| compound | space group | case | method | result |
|---|---|---|---|---|
| hexagonal zirconium mononitride | P6₃/mmc, No. 194 | (101̄0) surface, film 5.5 angstroms in thickness | WC | density of states within about 0.2 eV of the Fermi energy 0.383 states/eV per atom |
| orthorhombic dinickel silicide | Pnma, No. 62 | (001) surface, film 14.0 angstroms in thickness | GGA-PBEsol | density of states within about 0.2 eV of the Fermi energy 0.464 states/eV per atom |
| tetragonal RuIrGaAl | P4mm, No. 99 | (110) surface, film 8.5 angstroms in thickness | GGA-PBE | density of states within about 0.2 eV of the Fermi energy 0.735 states/eV per atom |
| Ti2ZnSi | Pmmm | (110) surface, 6.8 Å film | GGA-PBE | density of states within about 0.2 eV of the Fermi energy 1.207 states/eV per atom |
| orthorhombic Ni₃Pd | Pmmn, No. 59 | (100) surface, film 8.4 angstroms in thickness | GGA-PBE | density of states within about 0.2 eV of the Fermi energy 2.036 states/eV per atom; spin polarisation near the Fermi level -82.18 %; maximum spin magnetic moment on a single atom 0.764 μ_B |
| Pt2Mo-type VNi₂ | Immm, No. 71 | (110) surface, film 10.2 angstroms in thickness | optB86b-vdW | density of states within about 0.2 eV of the Fermi energy 0.921 states/eV per atom |
| β-zirconium monosilicide | Cmcm, No. 63 | (010) surface, film 10.0 angstroms in thickness | GGA-PBE | density of states within about 0.2 eV of the Fermi energy 0.811 states/eV per atom |
| ZrSnTe4 | P2/m | sheet, 2 layers | PBE+D3(BJ) | density of states within about 0.2 eV of the Fermi energy 0.356 states/eV per atom |
| hexagonal CoCu | P6̄m2, No. 187 | (112̄0) surface, film 6.1 angstroms in thickness | DFT-LDA | density of states within about 0.2 eV of the Fermi energy 1.171 states/eV per atom; spin polarisation near the Fermi level -68.33 %; maximum spin magnetic moment on a single atom 1.735 μ_B |
| rhombohedral magnesium metal | R3̄m, No. 166 | - | GGA-PBE | density of states within about 0.2 eV of the Fermi energy 0.397 states/eV per atom |
| hexagonal HfWN₂ | P6̄m2, No. 187 | (112̄0) surface, film 7.4 angstroms in thickness | r²SCAN | density of states within about 0.2 eV of the Fermi energy 0.542 states/eV per atom |
| monoclinic PtPdGeSi | P2₁/m, No. 11 | (010) surface, film 5.4 angstroms in thickness | r²SCAN | density of states within about 0.2 eV of the Fermi energy 0.439 states/eV per atom |
| Li | - | (110) film, about 7 Å thick, with Ag for the outermost Li | DFT-LDA | density of states within about 0.2 eV of the Fermi energy 0.279 states/eV per atom |
| body-centered tetragonal indium | - | (001) surface, film 11.3 angstroms in thickness | DFT-LDA | density of states within about 0.2 eV of the Fermi energy 0.531 states/eV per atom |
| monoclinic ZrTiSe₂Te₂ | Pm, No. 6 | - | DFT-LDA | density of states within about 0.2 eV of the Fermi energy 0.317 states/eV per atom |
| Pt2Si3 | P63/mmc | (0001) surface, 6.1 Å film | r²SCAN | density of states within about 0.2 eV of the Fermi energy 0.303 states/eV per atom |